DFT results

1. β′-TiCu4: r2SCAN meta-GGA lattice constant a 5.815 Å, c-axis length 3.643 Å; vs expt.: a = 5.84, c = 3.62 Å (α, D1a, MoNi4 type)
2. Ca4Ag2InGa intermetallic (space group No. 166), Hg_Ga, site fraction 1/4: optB88-vdW (remark: doubtful: it includes the strain energy of another functional's geometry) energy of substitution -0.37 eV